crystal  symmetry  functional  surface energy [J/m2]
(20-21)-oriented trigonal GeO4Sr2 surface  P-3m1, no. 164  r2SCAN meta-GGA  0.88